Computed values

When low quartz (SiO2) is calculated with rigid-ion Morse (force field), the energy relative to the P6222 structure is -11.91 meV/atom.